{"formula": "rhombohedral NbLiSe₃", "sg": "R3c, rhombohedral", "xc": "HSE06", "computed lowest direct bandgap [eV]": 1.404}
{"formula": "tetragonal Cu₂MgGeSe₄", "sg": "I4̄2m, tetragonal", "case": "-3% uniaxial deformation along [001]", "xc": "revPBE0", "computed band gap [eV]": 1.92}
{"formula": "InAlGa2As4", "sg": "Amm2", "xc": "HSE06", "computed band gap [eV]": 1.14}
{"formula": "monoclinic Al₂Au₂S₃Se", "sg": "C2, monoclinic", "xc": "r2SCAN", "computed band gap [eV]": 2.24}